Calculated properties

| formula | space group | case | method | remark | result |
|---|---|---|---|---|---|
| Ta<sub>2</sub>CuPdAl<sub>2</sub> | C2/m | - | SevenNet-0 (machine-learned potential) | without LO-TO splitting | maximum zone-center phonon frequency (no LO-TO splitting) 442 cm^-1 |
| CuGa<sub>3</sub>As<sub>2</sub>Se<sub>2</sub> | P-4m2 | - | r2SCAN0 | - | mean atomic volume 22.0 Å3/atom |
| TiNi<sub>2</sub>Al<sub>3</sub> | P4/mmm | - | PBEsol | - | ΔE<sub>f</sub> -0.59 eV per atom |
| SrMn2As2 | P-3m1 | - | HSE06 | not the ground state; doubtful: it relaxed to a cell whose proportions differ from the given one's by over 8% | mean atomic volume 24.6 Å3/atom |
| Ba<sub>3</sub>HfZrTiO<sub>9</sub> | P3m1 | under biaxial strain of -1% in the (0001) plane | r2SCAN | - | computed energy gap 3.07 eV |
| LiTlZrF<sub>6</sub> | P312 | under biaxial strain of +3% in the (0001) plane | PBEsol0 | - | computed direct band gap 7.739 eV |
| ZnAu<sub>2</sub>GeS<sub>2</sub>Se<sub>2</sub> | C2 | - | HSE06 | - | computed direct band gap 1.460 eV |
| Ga<sub>3</sub>B<sub>2</sub>P<sub>5</sub> | Imm2 | - | HISS | - | computed energy gap 1.47 eV |
| LiZrRhPb | F-43m | - | PBEsol | - | Poisson's ratio (Voigt–Reuss–Hill average) 0.299; polycrystalline longitudinal sound velocity 4.543 km/s; aggregate shear-wave velocity V<sub>S</sub> 2.432 km/s; Debye temperature (elastic) 314.4 K |
| ZnIr2Te4 | Fd-3m | - | PBEsol | - | lowest optical-branch frequency at the BZ center (negative for an imaginary mode) 67.06 cm^-1; linear birefringence (e-ray index minus o-ray index) 0.000 |
| Hf2PdH2 | I4/mmm | - | OFR2 | - | ΔE<sub>f</sub> -0.56 eV per atom |
| Nb<sub>3</sub>Co<sub>2</sub>In<sub>3</sub> | P-62m | - | PBEsol | - | lowest optical-branch frequency at the BZ center (negative for an imaginary mode) 94.71 cm^-1 |
| ordered In<sub>0.5</sub>Ga<sub>0.5</sub>P<sub>0.5</sub>As<sub>0.5</sub> | P3m1 | - | PBEsol | without LO-TO splitting | maximum zone-center phonon frequency (no LO-TO splitting) 337 cm^-1 |
| YCoIn<sub>2</sub> | Cmcm | - | HSE06 | - | ΔE<sub>f</sub> -0.21 eV per atom |
| ordered MgAs<sub>0.5</sub>P<sub>3.5</sub> | P1 | - | PBEsol | - | ΔE<sub>f</sub> -0.30 eV per atom |
| Nb3Ru2Cu | P4/mmm | - | HSE06 | doubtful: it includes the strain energy of another functional's geometry | ΔE<sub>f</sub> -0.13 eV per atom |
| ordered LaZnGe<sub>0.5</sub>Sn<sub>0.5</sub> | P-6m2 | - | r2SCAN | - | DOS within ~0.2 eV of E<sub>F</sub> 0.650 states/eV per atom; Drude plasma energy ħω_p averaged over directions 3.363 eV; Drude plasma frequency for light polarized in the basal plane 3.645 eV; c-axis unscreened plasma energy 2.714 eV; bulk resistivity × MFP, directional mean 18.50 10⁻¹⁶ Ω m²; resistivity–mean free path product in the basal plane 16.64 10⁻¹⁶ Ω m² |
| KC<sub>2</sub>S<sub>2</sub> | I4/mmm | - | MS0 | - | ΔE<sub>f</sub> -0.27 eV per atom |
| SrMgS<sub>2</sub> | P4/mmm | - | RPA@r2SCAN | - | ΔE<sub>f</sub> -1.99 eV per atom |
| trigonal CdO2Sr | P3_121, No. 152 | in the SrZnO2 lattice | r2SCAN | - | average nearest-neighbour interatomic distance 2.095 Å; mean bond length between the Cd site and its 4 nearest neighbours 2.090 Å |
| CdGaBiTe<sub>2</sub>Se<sub>2</sub> | C2 | - | PBEsol | - | computed energy gap 0.00 eV |
| AcZn<sub>2</sub>PAs<sub>2</sub>N<sub>2</sub> | Fmm2 | - | PBEsol | - | ΔE<sub>f</sub> -0.39 eV per atom |
| LiSrCuClF<sub>5</sub> | P1 | - | PBEsol | - | mean atomic volume 14.3 Å3/atom |
| Hf4AgCu | P4/mmm | - | r2SCAN | - | DOS within ~0.4 eV of E<sub>F</sub> 0.498 states/eV per atom |
| Sr<sub>2</sub>AuGa<sub>3</sub> | P-6m2 | - | SevenNet-0 (machine-learned potential) | - | B<sub>0</sub> 31 GPa |
| HfZrCS | R3m | - | HSE06 | - | ΔE<sub>f</sub> -1.51 eV per atom |
| Ta2W2Nb | I4mm | - | HSE06 | - | computed energy gap 0.00 eV |
| W2Mo2SiGe7 | I4mm | - | HSE06 | - | DOS within ~0.4 eV of E<sub>F</sub> 0.121 states/eV per atom; enthalpy of mixing ΔH<sub>mix</sub> from the P4/mmm end members WMoGe<sub>4</sub> and WMoSi<sub>4</sub> 12.09 meV atom⁻¹ |
| CdZn<sub>2</sub>SSe<sub>2</sub> | I-4m2 | - | PBEsol | without LO-TO splitting | maximum zone-center phonon frequency (no LO-TO splitting) 284 cm^-1 |
| ordered Mg<sub>0.5</sub>Cd<sub>0.25</sub>Hg<sub>0.25</sub>Te | I-4 | - | BEEF-vdW | - | ΔE<sub>f</sub> -0.56 eV per atom |
| Ti<sub>2</sub>CSi MAX phase | - | under biaxial strain of +1% in the (0001) plane | mBEEF | - | mean atomic volume 12.9 Å3/atom |
| half-Heusler HfRhBi | - | - | LDA | - | computed energy gap 0.50 eV |